DFT results

compound & symmetry & case & theory & result \\
\hline
MgHg$_{2}$ZnTe$_{4}$ & P$\bar{4}$m2 & using the CdHg$_{2}$ZnTe$_{4}$ cell parameters & PBEsol & shear modulus (VRH average) 14.90 GPa; E$_{VRH}$ 39.82 GPa; elastic constant C$_{11}$ 65.67 GPa; elastic constant C$_{12}$ 22.25 GPa; elastic constant C$_{13}$ 34.21 GPa \\
Ba$_{3}$Au$_{2}$P$_{4}$ & C2/m & - & PET-OMat-S (machine-learned potential) & shear modulus (VRH average) 30.76 GPa; E$_{VRH}$ 78.00 GPa; ν$_{H}$ 0.268; longitudinal sound speed in the polycrystalline material 3.811 km/s; transverse acoustic velocity v$_{T}$ in polycrystalline form 2.146 km/s; θ$_{D}$^el 240.9 K \\